According to a collision-limit estimate on r²SCAN-D4//PBE0-D3(BJ), the gas-phase reaction AuMe3(PMe3) → AuMe2(PMe3) + Me (remark: not checked against measurements) has a log10 of the upper-bound first-order rate constant (s⁻¹) in the high-pressure limit at 200 °C of -5.1, a log10 of the upper-bound first-order rate constant (s⁻¹) in the high-pressure limit at 300 °C of -0.9 and a log10 of the upper-bound first-order rate constant (s⁻¹) in the high-pressure limit at 400 °C of 2.1.
According to HSE06 hybrid DFT, interstitial oxygen paired with the silicon vacancy (O_i–V_Si) in beta-silicon nitride (space group #176) (charge +3, spin 1/2, about C1 symmetry, nucleus: N with 1 O at 1.41 Å and 2 Si at 1.72 to 1.74 Å, 2.26 Å from the atom with the most spin) has a ¹⁴N Fermi contact hyperfine constant of 5.57 MHz, a ¹⁴N dipolar HFCC A_dip (A∥ = A_iso + 2A_dip) of 1.22 MHz, a ¹⁴N NQCC of 7.92 MHz, an asymmetry parameter of the electric-field-gradient (EFG) tensor of 0.51, a local spin population from Voronoi analysis of 0.015 electrons and an integrated s spin density inside the atomic PAW sphere of 0.002 electrons.